Calculated properties

HfSiC2 (P63mc); LDA; theoretical smallest direct gap: 0.958 eV